Simulation summary

Formula  Case  Theory  Remark  ¹⁹⁵Pt dipolar hyperfine constant A$_{dip}$ (A$_∥$ = A$_{iso}$ + 2A_dip) [MHz]
rutile (titanium dioxide)  Pt dopant on a Ti site, charge +2, spin 1, about C1 symmetry, nucleus: Pt with 6 O at 1.91 to 1.97 Å, part of the defect, 1.91 Å from the atom with the most spin  hybrid DFT (HSE06)  transition-metal guests' couplings missed their lab check; the orbital term is left out, and may be large  60.1
2H-aluminum nitride  Pt dopant on an Al site, charge 0, spin 3/2, about C3v symmetry, nucleus: Pt with 4 N at 2.09 to 2.10 Å, part of the defect and with the most spin  PBEsol on HSE06 geometries  transition-metal guests' couplings missed their lab check; the orbital term is left out, and may be large  -5.24